gaseous triisopropoxooxovanadium (VO(OiPr)3), V atom (bonded to 4 O), isolated molecule / r2SCAN ΔSCF on r2SCAN+rVV10 geometries (remark: its lab check passed, but lacked some of these elements; less sure for a transition metal in a compound) / ΔBE(V 2p3/2) vs. V bonded to O and 3 Cl in VOCl₃(g): -2.10 eV / initial-state part of the V 2p3/2 shift (relative to V bonded to O and 3 Cl in gaseous VOCl3): -1.89 eV / final-state (screening) part of the V 2p3/2 shift (relative to V bonded to O and 3 Cl in gaseous VOCl3): -0.21 eV